Calculated properties

Au2ZnGa2 [P6_3/mmc] by r2SCAN → reflectance at 450 nm 70 %, reflectance at 550 nm 65 %, reflectance at 633 nm 65 %, reflectance at 650 nm 65 %
FeSbO4 [I-4m2] by r²SCAN + SOC → magnetocrystalline anisotropy constant 0.47 MJ/m³, magnetic anisotropy energy (MAE) 0.22 meV per magnetic atom
IrPdSb [P2_1/m] by r2SCAN → elastic tensor component C44 37.4 GPa, elastic tensor component C55 48.5 GPa, elastic tensor component C66 75.7 GPa, elastic tensor component C15 -16.4 GPa, elastic tensor component C25 -19.1 GPa, elastic tensor component C35 -47.3 GPa
ordered PbTe0.5S0.5 [R-3m] by r²SCAN+rVV10 shifted to the HSE06 gap → calculated onset–gap separation (E_onset − E_gap) 0.29 eV, direct absorption onset at α = 10 μm⁻¹ 1.82 eV, α at 589 nm (direct transitions only) 25 per μm, ideal solar conversion efficiency of a 0.5 micron thick PV cell without phonon-assisted absorption 24.6 %